r²SCAN predicts that Mg3InGaO6 [R3m, rhombohedral] has an atomic volume of 12 Å^3/atom. r2SCANh predicts that Rb2TaNiSe4 [Fddd] has an atomic volume of 31 Å^3/atom. r²SCAN predicts that Cs2Te2 [Pbam] has an atomic volume of 46 Å^3/atom. r²SCAN gives V64IrSi31C32 [P-6m2, hexagonal] (no spin) an atomic volume of 11 Å^3/atom.